Relaxed structures from a DFT study of the ligand transfer F* + AlCl(CH3)2 → Cl* + AlF(CH3)2, which hands Cl to a top Ga atom (originally bonded to 3 F and 2 O; already with 2 Cl in place of as many F) on fluorinated β-Ga2O3(010), with 11.6 F per nm²

They can include metastable forms and reference structures, such as a clean host or a free molecule. Learned potentials proposed many of the starting structures, and made any amorphous part.

A slab (AlC2Cl3F30Ga48H6O56), relaxed in r2SCAN+rVV10 with the first 48 atoms held:
146
Lattice="11.595 0 0 -2.9132 11.8541 0 0 0 27.5" pbc="T T F"
F 0.421 1.846 6.002
F 6.207 1.847 6.006
F 2.45 10.017 6.001
F 8.243 10.016 6
F 1.438 5.93 6.186
F 7.235 5.929 6.186
F 4.337 5.929 6.371
F 10.134 5.93 6.371
Ga 0.072 5.023 7.224
Ga 5.868 5.022 7.224
Ga 2.802 6.839 7.224
Ga 8.6 6.838 7.224
F 1.545 0.019 7.572
F 7.342 0.02 7.572
Ga 1.18 1.976 7.566
Ga 6.975 1.976 7.567
O 1.456 3.825 7.609
F 4.438 3.794 7.647
O 7.253 3.825 7.608
F 10.237 3.793 7.646
O 1.418 8.035 7.608
O 7.216 8.034 7.609
F -1.565 8.067 7.646
F 4.232 8.066 7.645
Ga 1.692 9.885 7.566
Ga 7.489 9.884 7.566
F 1.327 11.842 7.574
F 7.126 11.844 7.573
O 0.003 5.939 8.832
O 2.871 5.923 8.832
O 5.801 5.938 8.832
O 8.669 5.922 8.832
O 2.711 2.022 8.922
O 8.508 2.022 8.923
Ga 2.882 4.02 8.894
Ga 8.68 4.019 8.893
Ga -0.009 7.841 8.893
Ga 5.79 7.84 8.894
O 0.161 9.838 8.921
O 5.959 9.839 8.92
Ga 4.268 1.071 9.055
Ga 10.066 1.071 9.054
O 0.104 1.823 9.086
O 5.9 1.823 9.087
O 2.77 10.037 9.085
O 8.567 10.038 9.085
Ga -1.396 10.79 9.053
Ga 4.402 10.79 9.053
Ga 5.761 4.836 10.311
Ga -0.04 4.855 10.33
Ga 2.902 7.024 10.304
Ga 8.714 7.009 10.324
O 4.155 3.958 10.377
O 9.953 3.968 10.378
O -1.279 7.893 10.38
O 4.511 7.896 10.365
O 7.332 3.838 10.469
O 1.534 3.85 10.47
O 1.339 8.028 10.471
O 7.133 8.009 10.462
O 4.255 0.073 10.597
O 10.061 0.054 10.578
Ga 7.143 1.84 10.563
Ga 1.342 1.858 10.558
Ga 1.535 10.017 10.566
Ga 7.328 10.003 10.556
O -1.399 11.803 10.588
O 4.411 11.781 10.61
O 2.812 5.992 11.836
Ga 2.969 4.079 11.888
Ga 8.776 4.068 11.896
O 0.072 5.883 11.866
O 5.848 5.855 11.855
O 8.614 5.985 11.86
Ga -0.107 7.803 11.909
Ga 5.696 7.773 11.859
O 2.778 2.09 11.996
O 8.586 2.071 11.99
O 0.078 9.801 11.978
O 5.875 9.77 11.997
Ga 4.352 1.087 12.15
Ga 10.156 1.074 12.116
O 5.982 1.92 12.082
O 0.16 1.963 12.069
O 2.69 9.942 12.096
O 8.501 9.893 12.07
Ga -1.496 10.789 12.138
Ga 4.309 10.796 12.195
Ga 2.802 7.03 13.339
O 4.449 7.755 13.347
O 4.186 4.139 13.385
O 10.02 4.131 13.376
Ga 5.852 4.808 13.365
Ga 0.046 4.904 13.417
Ga 8.663 6.982 13.402
O -1.312 7.736 13.397
O 1.592 3.931 13.538
O 7.422 3.903 13.502
O 7.082 7.911 13.474
O 1.261 7.978 13.496
Ga 7.22 9.944 13.539
O 1.414 0.004 13.645
Ga 1.405 1.91 13.557
Ga 7.241 1.866 13.58
Ga 1.403 9.993 13.566
O 7.172 11.842 13.597
O 4.295 0.046 13.679
O 4.355 11.809 13.75
F 5.649 2.245 14.677
F -0.131 2.148 14.79
O 2.812 2.132 14.846
F 2.785 5.966 14.834
Ga 5.614 7.839 14.776
F 8.738 9.682 14.787
O -0.021 9.782 14.825
F 2.943 9.795 14.803
O 8.644 2.12 14.86
Ga 3.082 3.988 14.891
Ga 8.934 3.959 14.883
F 5.908 5.926 14.852
F 8.547 5.905 14.883
F 0.1 5.966 14.92
O 5.865 9.654 14.889
Ga -0.233 7.931 14.958
Ga 10.019 0.918 15.206
Ga -1.485 10.904 15.249
Ga 4.21 1.017 15.27
Ga 4.484 10.84 15.408
H 1.868 7.992 15.877
F 8.481 11.823 16.054
F -1.329 7.83 16.329
F 5.856 11.846 16.294
F 4.736 7.477 16.38
F 9.679 4.104 16.456
Cl 5.774 0.357 16.709
Cl 2.56 0.005 16.913
Cl 3.829 4.161 16.898
C 1.792 7.984 16.97
F 4.248 9.845 17.075
H 1.379 7.03 17.303
H 1.134 8.793 17.294
Al 3.642 8.258 17.596
C 4.272 7.844 19.372
H 5.343 8.029 19.483
H 4.096 6.793 19.619
H 3.761 8.438 20.134

A slab (AlC2Cl3F30Ga48H6O56), relaxed in r2SCAN+rVV10 with the first 48 atoms held:
146
Lattice="11.595 0 0 -2.9132 11.8541 0 0 0 27.5" pbc="T T F"
F 0.421 1.846 6.002
F 6.207 1.847 6.006
F 2.45 10.017 6.001
F 8.243 10.016 6
F 1.438 5.93 6.186
F 7.235 5.929 6.186
F 4.337 5.929 6.371
F 10.134 5.93 6.371
Ga 0.072 5.023 7.224
Ga 5.868 5.022 7.224
Ga 2.802 6.839 7.224
Ga 8.6 6.838 7.224
F 1.545 0.019 7.572
F 7.342 0.02 7.572
Ga 1.18 1.976 7.566
Ga 6.975 1.976 7.567
O 1.456 3.825 7.609
F 4.438 3.794 7.647
O 7.253 3.825 7.608
F 10.237 3.793 7.646
O 1.418 8.035 7.608
O 7.216 8.034 7.609
F -1.565 8.067 7.646
F 4.232 8.066 7.645
Ga 1.692 9.885 7.566
Ga 7.489 9.884 7.566
F 1.327 11.842 7.574
F 7.126 11.844 7.573
O 0.003 5.939 8.832
O 2.871 5.923 8.832
O 5.801 5.938 8.832
O 8.669 5.922 8.832
O 2.711 2.022 8.922
O 8.508 2.022 8.923
Ga 2.882 4.02 8.894
Ga 8.68 4.019 8.893
Ga -0.009 7.841 8.893
Ga 5.79 7.84 8.894
O 0.161 9.838 8.921
O 5.959 9.839 8.92
Ga 4.268 1.071 9.055
Ga 10.066 1.071 9.054
O 0.104 1.823 9.086
O 5.9 1.823 9.087
O 2.77 10.037 9.085
O 8.567 10.038 9.085
Ga -1.396 10.79 9.053
Ga 4.402 10.79 9.053
Ga 5.761 4.836 10.311
Ga -0.04 4.855 10.33
Ga 2.902 7.024 10.304
Ga 8.714 7.009 10.323
O 4.155 3.958 10.378
O 9.953 3.967 10.378
O -1.279 7.893 10.379
O 4.511 7.897 10.365
O 7.332 3.838 10.469
O 1.534 3.851 10.47
O 1.339 8.028 10.471
O 7.133 8.009 10.462
O 4.256 0.073 10.597
O 10.061 0.055 10.578
Ga 7.143 1.84 10.563
Ga 1.342 1.858 10.558
Ga 1.535 10.017 10.567
Ga 7.328 10.003 10.556
O -1.399 11.803 10.588
O 4.411 11.781 10.61
O 2.812 5.993 11.837
Ga 2.97 4.079 11.889
Ga 8.776 4.067 11.896
O 0.072 5.884 11.866
O 5.849 5.856 11.855
O 8.614 5.984 11.858
Ga -0.107 7.804 11.907
Ga 5.696 7.773 11.859
O 2.778 2.09 11.996
O 8.586 2.071 11.99
O 0.079 9.8 11.978
O 5.876 9.77 11.996
Ga 10.157 1.075 12.116
O 5.982 1.919 12.082
O 0.161 1.964 12.069
O 2.691 9.942 12.098
O 8.502 9.894 12.07
Ga -1.495 10.789 12.138
Ga 4.353 1.086 12.151
Ga 4.31 10.796 12.195
Ga 2.803 7.03 13.341
O 4.449 7.755 13.347
O 4.187 4.138 13.385
O 10.021 4.132 13.376
Ga 5.852 4.809 13.365
Ga 0.047 4.904 13.416
Ga 8.662 6.981 13.4
O -1.313 7.737 13.393
O 1.593 3.932 13.538
O 7.423 3.904 13.501
O 7.083 7.911 13.473
O 1.26 7.978 13.5
Ga 7.222 9.945 13.538
O 1.415 0.004 13.644
Ga 1.407 1.911 13.557
Ga 7.242 1.865 13.58
Ga 1.406 9.993 13.569
O 7.174 11.843 13.597
O 4.296 0.046 13.68
O 4.355 11.808 13.751
F 5.65 2.245 14.677
F -0.129 2.149 14.791
O 2.814 2.133 14.846
F 2.786 5.965 14.835
Ga 5.614 7.841 14.776
F 8.741 9.681 14.787
O -0.021 9.783 14.826
F 2.944 9.794 14.807
O 8.645 2.121 14.859
Ga 3.085 3.988 14.892
Ga 8.934 3.96 14.882
F 5.909 5.926 14.852
F 8.549 5.907 14.883
F 0.101 5.967 14.918
O 5.866 9.655 14.887
Ga -0.236 7.932 14.952
Ga 10.021 0.92 15.206
Ga -1.485 10.906 15.249
Ga 4.211 1.017 15.271
Ga 4.486 10.841 15.409
H 1.875 7.945 15.901
F 8.485 11.824 16.053
F -1.321 7.827 16.331
F 5.859 11.849 16.293
F 4.74 7.481 16.381
F 9.679 4.106 16.455
Cl 5.777 0.358 16.709
Cl 2.564 0.005 16.913
Cl 3.836 4.157 16.898
C 1.806 8.001 16.993
F 4.262 9.85 17.076
H 1.168 8.843 17.271
H 1.363 7.079 17.374
Al 3.659 8.265 17.609
H 5.202 7.226 19.345
C 4.317 7.867 19.384
H 4.607 8.776 19.917
H 3.575 7.353 19.998

A slab (Cl3F29Ga48O56), relaxed in r2SCAN+rVV10 with the first 48 atoms held:
136
Lattice="11.595 0 0 -2.9132 11.8541 0 0 0 27.5" pbc="T T F"
F 0.421 1.846 6.002
F 6.207 1.847 6.006
F 2.45 10.017 6.001
F 8.243 10.016 6
F 1.438 5.93 6.186
F 7.235 5.929 6.186
F 4.337 5.929 6.371
F 10.134 5.93 6.371
Ga 0.072 5.023 7.224
Ga 5.868 5.022 7.224
Ga 2.802 6.839 7.224
Ga 8.6 6.838 7.224
F 1.545 0.019 7.572
F 7.342 0.02 7.572
Ga 1.18 1.976 7.566
Ga 6.975 1.976 7.567
O 1.456 3.825 7.609
F 4.438 3.794 7.647
O 7.253 3.825 7.608
F 10.237 3.793 7.646
O 1.418 8.035 7.608
O 7.216 8.034 7.609
F -1.565 8.067 7.646
F 4.232 8.066 7.645
Ga 1.692 9.885 7.566
Ga 7.489 9.884 7.566
F 1.327 11.842 7.574
F 7.126 11.844 7.573
O 0.003 5.939 8.832
O 2.871 5.923 8.832
O 5.801 5.938 8.832
O 8.669 5.922 8.832
O 2.711 2.022 8.922
O 8.508 2.022 8.923
Ga 2.882 4.02 8.894
Ga 8.68 4.019 8.893
Ga -0.009 7.841 8.893
Ga 5.79 7.84 8.894
O 0.161 9.838 8.921
O 5.959 9.839 8.92
Ga 4.268 1.071 9.055
Ga 10.066 1.071 9.054
O 0.104 1.823 9.086
O 5.9 1.823 9.087
O 2.77 10.037 9.085
O 8.567 10.038 9.085
Ga -1.396 10.79 9.053
Ga 4.402 10.79 9.053
Ga 5.762 4.846 10.32
Ga -0.034 4.852 10.325
Ga 2.908 7.011 10.322
Ga 8.708 7.011 10.321
O 4.155 3.97 10.38
O 9.957 3.969 10.373
O -1.283 7.894 10.373
O 4.514 7.889 10.374
O 7.334 3.845 10.47
O 1.538 3.851 10.472
O 1.338 8.018 10.471
O 7.133 8.009 10.466
O 4.264 0.07 10.6
O 10.061 0.055 10.58
Ga 1.346 1.858 10.556
Ga 7.137 1.854 10.562
Ga 1.532 10.011 10.563
Ga 7.329 9.999 10.557
O -1.393 11.799 10.589
O 4.408 11.796 10.592
Ga 2.982 4.078 11.901
Ga 8.784 4.074 11.89
O 0.066 5.879 11.864
O 5.857 5.862 11.865
O 2.809 5.993 11.865
O 8.609 5.986 11.859
Ga -0.108 7.794 11.891
Ga 5.689 7.777 11.889
O 2.788 2.083 11.983
O 8.588 2.082 11.98
O 0.087 9.786 11.983
O 5.881 9.772 11.983
Ga 10.158 1.078 12.117
O 5.972 1.948 12.087
O 0.167 1.962 12.068
O 2.697 9.922 12.084
O 8.505 9.89 12.072
Ga -1.488 10.778 12.133
Ga 4.312 10.781 12.142
Ga 4.359 1.08 12.158
O 4.209 4.119 13.393
O 10.022 4.117 13.367
Ga 5.853 4.848 13.395
Ga 0.056 4.876 13.403
Ga 2.814 7.013 13.392
Ga 8.621 6.992 13.394
O 4.452 7.748 13.366
O -1.347 7.754 13.365
Ga 1.429 1.907 13.545
O 1.61 3.92 13.533
O 7.415 3.908 13.524
O 7.058 7.932 13.511
O 1.26 7.965 13.53
Ga 7.229 9.941 13.541
Ga 7.253 1.901 13.559
Ga 1.435 9.968 13.573
O 7.203 11.846 13.599
O -1.474 11.853 13.635
O 4.333 0.02 13.682
O 4.361 11.85 13.65
O 2.851 2.107 14.806
F 5.691 2.14 14.786
O 8.664 2.11 14.845
F -0.104 2.152 14.795
F 3.001 9.743 14.781
F 8.77 9.677 14.803
O 0 9.779 14.837
Ga 3.114 3.965 14.906
Ga 8.94 3.958 14.881
F 2.774 5.936 14.875
F 5.898 5.93 14.881
F 8.583 5.917 14.879
F 0.087 5.96 14.882
Ga -0.266 7.925 14.88
Ga 5.542 7.877 14.876
O 5.848 9.718 14.853
Ga 10.059 0.925 15.206
Ga -1.453 10.916 15.243
Ga 4.231 0.968 15.284
Ga 4.51 10.917 15.254
F 8.559 11.832 16.052
F 5.904 11.833 16.275
F -1.031 7.8 16.443
F 4.766 7.755 16.436
F 9.69 4.093 16.45
Cl 5.913 0.026 16.697
Cl 2.68 0.048 16.89
Cl 3.907 4.046 16.891
